Computed values

[HSE06] substitutional defect Si_Mo in an unsupported 2H-MoSe2 sheet one monolayer thick (remark: the spin is unsure; may be a broken-symmetry spin state; such sites, shapes and spins missed their lab check): total magnetic moment (spin only) in charge state +1 = 1 μ_B
[ωB97M-V//ωB97X-D3(BJ)] intermediate in the gas-phase ligand metathesis TaCl5 + AlH3 → TaHCl4 + AlH2Cl, singlet state, old and new bonds both present (remark: not checked against measurements): relative enthalpy at 298 K (vs. separated reactants) = -127.2 kJ/mol
[ωB97M-V//r²SCAN+rVV10] bare (0001) surface of α-Al2O3, reaction Al(OCH3)* + CH3OH(g) → Al(OCH3)2* + H* (on O) at a top Al atom (originally bonded to 3 O), 1.37 nm² surface cell (remark: not checked against measurements): reaction energy ΔE for taking up the ligand = -2.47 eV
[r²SCAN] monoclinic HfO2 (P21/c), W on Hf's site, net spin 1 μB at charge +1 and 2 μB at charge 0 (remark: such barriers missed their lab check, and real ones can be far lower): height of the crossing point above the initial-state minimum in the configuration coordinate diagram, electron capture at q = +1 = 0.23 eV, electron capture barrier from Marcus theory (initial charge state +1) = 0.22 eV
[transition-state theory on rev-vdW-DF2//r²SCAN+rVV10] clean (110) facet of Mo, reaction [C5H13O2Si]* + Mo(PhEt)2 → [C5H13O2Si]Mo(PhEt)* + PhEt (Mo(PhEt)2 = bis(ethylbenzene)molybdenum) at a full inhibitor layer of trimethoxy(propyl)silane (bound by Si(nPr)(OMe)3 → SiC5H13O2* + CH2O* + ½ H2; 2.0 per nm²), in-plane cell area 1.54 nm², pressure of the gas 10 Pa (remark: not checked against measurements; from a constrained structure, not a true saddle; with estimated vibrations): lg(r_net / s⁻¹) per site, competing pathways excluded, T = 150 °C = -12.6, lg(r_net / s⁻¹) per site, competing pathways excluded, T = 250 °C = -10.6, lg(r_net / s⁻¹) per site, competing pathways excluded, T = 350 °C = -9.2
[rev-vdW-DF2] Ti(N(CH3)2)4 adsorbed on Si-terminated C54-TiSi2(111) precovered with 17.6 Ti per nm², surface cell area 1.82 nm² (remark: the program warned about an electronic state): nearest-neighbor distance from adsorbate Ti to surface Ti = 2.91 angstrom, smallest bond length between C of the adsorbate and Ti of the surface = 2.48 angstrom, smallest bond length between H of the adsorbate and Ti of the surface = 2.10 angstrom, smallest bond length between N of the adsorbate and Ti of the surface = 2.10 angstrom, intramolecular C–H bond length of the adsorbed species = 1.15 angstrom, max. Ti-N bond length (adsorbate) = 2.13 angstrom
[RPBE//rev-vdW-DF2] splitting of CHC(O)CCHCHC* into co-products CCHCHCCO* and CH* on the (211) face of rhodium (remark: not checked against measurements): ΔE_rxn (species adsorbed separately) = -0.41 eV
[RPBE on rescaled rev-vdW-DF2 geometries] I in place of one W atom 3.1 Å below the Si-terminated tetragonal WSi2(112) surface (remark: the same calculation in rev-vdW-DF2 missed its lab check on pure metals; metastable, as a structure with a displaced host atom lies over 1 eV lower; reference state: metastable, as a structure with a displaced host atom lies lower): energy change on moving the impurity to this site from an equivalent site 5.1 Å below the surface = -1.20 eV
[transition-state theory on r²SCAN+rVV10] bare Cu(111), reaction Ru(tmm)(CO)3 → Ru(tmm)(CO)2* + CO* (Ru(tmm)(CO)3 = tricarbonyl(trimethylenemethane)ruthenium) at a full inhibitor layer of methanethiol (bound by MeSH → CH3S* + ½ H2; 6.1 per nm²), less one molecule per cell,, 1.48 nm² cell, gas at 10 Pa (remark: not checked against measurements; a spectator ligand has slipped on or left its metal; an unconfirmed saddle; the inhibitors move aside, over an unknown barrier; the top may be a constrained point on the way into the layer; with estimated vibrations): log10 of the forward prefactor in s⁻¹ at 250 °C, with the adsorbed state as the initial state = 13.0, decadic logarithm of the rate coefficient in s⁻¹ for reaction out of the adsorbed state at 250 °C = -2.1
[DD-RSH-CAM] 2H-MoTe2 (P63/mmc), interstitial F (remark: a lower state may be missing; this method missed its lab check): (−/+) thermodynamic transition level above the valence band edge = 0.24 eV, (−/+) thermodynamic transition level below the conduction band edge = 0.90 eV
[r²SCAN] AlN (P6_3mc), ordered substitutional alloy with Mn occupying 1/8 of the Al sites, wurtzite, charge-neutral Al7MnN8 supercell, space group P3m1, (10-10)[-12-10] shear, other stress components relaxed: strain along the plane normal under 1.4% shear = 0.1 %, strain along the plane normal under 3.5% shear = 0.3 %, strain along the plane normal under 7% shear = 0.6 %, strain along the plane normal under 10.5% shear = 1.1 %, strain along the plane normal under 14% shear = 1.6 %, strain along the plane normal under 17.5% shear = 2.2 %
[r²SCAN molecular dynamics] pristine MgO(100), recoil ejection of Mg from the surface, outward normal impulse on the magnesium atom, bound to the surface via 5 oxygen neighbors and recessed 0.04 Å from the highest atom, recoil energy 12.64 eV, one trajectory in a 1.41 nm² cell at 0 K: local magnetic moment in the atomic spheres of the Mg at 5.45 fs = 0.00 μ_B, local magnetic moment in the atomic spheres of the Mg at 11.26 fs = 0.00 μ_B, local magnetic moment in the atomic spheres of the Mg at 16.7 fs = 0.00 μ_B, local magnetic moment in the atomic spheres of the Mg at 24.54 fs = 0.00 μ_B, local magnetic moment in the atomic spheres of the Mg at 34.73 fs = 0.18 μ_B, local magnetic moment in the atomic spheres of the Mg at 45.5 fs = 0.20 μ_B
[PBE0-D3(BJ)//ωB97X-D3(BJ)] gas-phase ion-pair process e⁻ + B(OH)3 → B(OH)2⁺ + OH⁻ + e⁻ (remark: not checked against measurements): thermochemical onset at 0 K = 11.39 eV
[r²SCAN+rVV10] a-SiO_x with x = 1.5 (simulation cell: Si44O66), reaction Si-Si + H2O → Si-OH + H-Si of one molecule with one Si-Si bond, at one 2.42 Å bond picked for a low transition state and for a low product, with the attacked Si bonded to 2 O and 2 Si, and the leaving Si to 2 O and 2 Si at angles of 102°, 111° and 117° to the bond, at the transition state (remark: the glass is a bond-switching model): imaginary wavenumber ν̃‡ with the spectator glass atoms fixed = 923 cm-1, distance of the leaving Si from the Si under attack = 2.97 angstrom, Si···O separation of the attacked centre and the guest molecule's O = 1.87 angstrom, separation of the migrating hydrogen from the molecule-derived oxygen = 1.14 angstrom, distance of the transferred hydrogen atom from the leaving silicon atom = 1.88 angstrom
[r²SCAN+rVV10] amorphous SiOCN with 11% H (modelled as Si40O40N18C10H14), one H2O molecule, at one cell's bottleneck, in a ring of 10 Si, 3 C, 2 N and 5 O atoms, centred 2.29 Å from the nearest atom of the undisturbed glass, closest contact H to O 1.59 Å (remark: not checked against measurements; the glass is a bond-switching model; for the intact gas, which may also react with the glass): ETS − E_gas for permeation (TS: highest point of the easiest path through the glass, gas: free-gas reference state) = 0.10 eV, percolation barrier for diffusion through the glass, measured from the deepest site = 0.84 eV, ZPE-corrected minus uncorrected permeation barrier = 0.10 eV
[PBE0-D3(BJ)//ωB97X-D3(BJ)] the reactant complex of the gas-phase protolysis WCl5 + HN(CH3)2 → W(N(CH3)2)Cl4 + HCl, doublet (remark: not checked against measurements; strong spin-orbit coupling is left out): relative enthalpy at 298 K (vs. separated reactants) = -126.3 kJ/mol